First-principles data

When Bi substituting for Pb (next to 5 S and 1 Se) in Pb7SnS6Se2 (space group P-1) (1 in 14) is calculated with MS2 (remark: doubtful: it includes the strain energy of another functional's geometry), the substitution energy is 1.0 eV.

We ran optB88-vdW on Sr substituting for Hf in Hf3Zn3N (space group Fd-3m) (1 in 12) (remark: doubtful: it includes the strain energy of another functional's geometry) and found that its substitution energy is 2.2 eV.

When Mg substituting for Ag in Ag2MnF5 (space group C2/c) (1 in 8) is calculated with MS0 (remark: doubtful: it includes the strain energy of another functional's geometry), the substitution energy is -5.1 eV.

We ran PBEsol on Pb on the Bi site (PbBi) in Al$_2$Bi$_2$O$_7$Sr (space group R32) (1 of 8 replaced) and found that its substitution energy is 1.7 eV.

When Br substituting for Te in La4SbAs2Te (space group P2/m) (1 in 4) is calculated with r2SCAN+D4+SOC (remark: doubtful: it includes the strain energy of another functional's geometry), the substitution energy is -0.1 eV.

When P on the O site (PO) in B$_2$BaGeO$_6$ (space group R$\bar{3}$) (1 of 24 replaced) is calculated with r2SCAN, the substitution energy is 6.9 eV.

We ran HSE06 on Co on the Si site (CoSi) in Hf$_5$Si$_3$ (space group P6$_3$/mcm) (1 of 12 replaced) and found that its substitution energy is 2.8 eV.

We ran r2SCAN+rVV10 on Pt substituting for Pd in La2FePdO6 (space group R-3) (1 in 4) (remark: not the ground state; doubtful: it includes the strain energy of another functional's geometry) and found that its substitution energy is -0.1 eV.

When Mn on the Ti site (MnTi) in In$_5$Ti$_2$ (space group P4/mbm) (1 of 8 replaced) is calculated with r2SCAN+rVV10 (remark: doubtful: the cells may be in different spin or electronic states, so their differences needn't come from the stated change), the substitution energy is 0.5 eV.

When Si substituting for As in Cd2Ge2P3As (space group C2) (1 in 4) is calculated with MACE-MPA-0 (machine-learned potential), the substitution energy is 0.7 eV.

When vanadium on the Sn site in L12 Ni$_3$Sn (space group Pm$\bar{3}$m) (1 of 8 replaced) is calculated with PBEsol, the substitution energy is 0.0 eV.

We ran PBEsol on Cu on the Ag site (CuAg) (8-fold site) in Ag$_4$SrZn (space group P$\bar{6}$m2) (1 of 24 replaced) and found that its substitution energy is 0.3 eV.

When Zr on the Ti site (ZrTi) (next to 2 Ge, 2 Mo, 3 Si and 4 Ti) in Ge$_3$Mo$_5$Si$_3$Ti$_5$ (space group Cm) (1 of 10 replaced) is calculated with HSE06, the substitution energy is 0.1 eV.

We ran PET-OMat-S (machine-learned potential) on P on the As site (PAs) (4-fold site) in As$_2$NiSr (space group C2/c) (1 of 16 replaced) and found that its substitution energy is -0.1 eV.

We ran r2SCAN on Au on the Mg site (AuMg) in HfMgN$_2$ (space group I4$_1$/amd) (1 of 8 replaced) and found that its substitution energy is 5.7 eV.

When Nb on the Al site (NbAl) in AlCTi$_3$ (space group R$\bar{3}$m) (1 of 7 replaced) is calculated with r2SCAN, the substitution energy is 1.7 eV.